Computed values

formula; symmetry; method; result
YNi₂Te₃; P2₁/m; r2SCAN; "mean Bader atomic volume of yttrium 16.4 Å3; mean Bader atomic volume of nickel 14.7 Å3; mean Bader atomic volume of tellurium 34.5 Å3"
Ca₂Al₂Sn₂O₉; Pbcn; r2SCAN; "single-crystal elastic constant C44 53.5 GPa; single-crystal elastic constant C55 81.5 GPa; single-crystal elastic constant C66 88.8 GPa"
LN; C2/c; r2SCAN; "average net Bader charge per Li atom 0.91 e; average net Bader charge per Nb atom 2.83 e; average net Bader charge per O atom -1.25 e"
BaZnSnS₄; Fdd2; r2SCAN+rVV10; "single-crystal elastic constant C11 73.2 GPa; single-crystal elastic constant C12 25.5 GPa; single-crystal elastic constant C13 22.3 GPa; single-crystal elastic constant C22 49.6 GPa; single-crystal elastic constant C23 27.5 GPa; single-crystal elastic constant C33 78.4 GPa"
MgZrAu; P6̄2m; r2SCAN; computed band gap with SOC 0.00 eV
ZrTaPd4; Cmmm; r2SCAN; computed electronic band gap 0.00 eV
LaY₃B₂₄; P4/mmm; r2SCAN; "free-carrier plasma frequency 5.43 eV; rms electron group velocity at EF 9.87 ×10⁵ m/s; electrical resistivity times electron MFP 16.8 ×10⁻¹⁶ Ω m²; minimum plasma frequency 5.09 eV; ωp,max 5.60 eV; resistivity–mean free path product along the best axis 15.9 ×10⁻¹⁶ Ω m²"
SrAl₄Te₇; Pmn2₁; r2SCAN+rVV10; "mean Bader atomic volume of strontium 25.4 Å3; mean Bader atomic volume of aluminum 8.4 Å3; mean Bader atomic volume of tellurium 49.7 Å3"
La₆P₂Te₃Se; C2/m; r2SCAN+rVV10; "reflectivity (450 nm) 25 %; reflectivity (550 nm) 21 %; reflectivity (633 nm) 12 %; reflectivity (650 nm) 11 %"
GdI₃·9H₂O; Pmmn; r2SCAN+rVV10; "energy above the convex hull 0.0 meV/atom; cohesive energy (E_coh) 3.65 eV atom⁻¹; mass density 2.97 g/cm3; ΔHf (incl. SOC) -1.184 eV atom⁻¹"
BaAs₂S₄; P1; r2SCAN+rVV10; "hole effective mass mh* at 9° from the b* axis 0.68 m_e; effective mass of holes in a direction inclined at 11° to [101] 1.1 m_e; effective mass of holes in a direction inclined at 9° to [101̄] 6.8 m_e"
Ni₅Ga; Cmmm; r2SCAN; "CIELAB lightness 85; CIELAB a* -1; color parameter b* 3; metric chroma C*ab 3"
CsPaTeO₆; Imma; r2SCAN; "rigidity modulus 58.4 GPa; Young's modulus 146 GPa; Poisson ratio 0.25; mass density 6.09 g/cm3; bulk modulus B 95.3 GPa; universal elastic anisotropy (AU) 0.22"
VRuRh; P6₃/mmc; r2SCAN; "free-carrier plasma frequency 4.03 eV; rms electron group velocity at EF 3.63 ×10⁵ m/s; electrical resistivity times electron MFP 13.8 ×10⁻¹⁶ Ω m²; minimum plasma frequency 3.67 eV; ωp,max 4.66 eV; resistivity–mean free path product along the best axis 11.2 ×10⁻¹⁶ Ω m²"
ZrIrZn₁₁; C2/m; r2SCAN; "mean Bader atomic volume of zirconium 16.2 Å3; mean Bader atomic volume of iridium 20.4 Å3; mean Bader atomic volume of zinc 14.0 Å3"
LaPd5Sb2; Immm; r2SCAN; "400–700 nm absorption cross section per volume of a sphere in water in the small-particle limit 22 μm²/μm³; 700–1350 nm absorption cross section per volume of a sphere in water in the small-particle limit 6.5 μm²/μm³"
ZnIrTaO₆; P4₂nm; r2SCAN; "magnitude of CQ(Ta) 1123 MHz; highest-frequency Ta NQR line 231 MHz"
Ca₃Al₅; P6₃/mmc; r2SCAN; "per-atom electron population of the occupied Al(3p) states 2.6; barycentre of the filled part of the Al 3p band referenced to the Fermi energy -2.54 eV"
Ti₄VMn₅; P4/mmm; r2SCAN; avg. Im ε_inter for λ from 800 to 2500 nm 35
FePaV2O6; P1; r2SCAN+U; "density-of-states mass of conduction electrons 17 m_e; effective DOS Nc (T = 300 K) 1.7e+21 cm^-3; energy separation to the next conduction band of the same spin 0.35 eV; effective hole mass 18 m_e; m*_DOS,h 20 m_e; NV (300 K) 2.2e+21 cm^-3"
Rb₂CoS₂; Ibam; r2SCAN; "MFA critical temperature Tc 407 K; paramagnetic Curie–Weiss temperature -392 K"
BaAgAs; P6₃/mmc; r2SCAN+rVV10; average electron effective mass 0.12 m_e
KTlIn₂Te₄; I422; r2SCAN+rVV10; "average net Bader charge per K atom 0.79 e; average net Bader charge per Tl atom 0.48 e; average net Bader charge per In atom 0.82 e; average net Bader charge per Te atom -0.73 e"
HfCoRuGa; F4̄3m; r2SCAN; incompressibility 207 GPa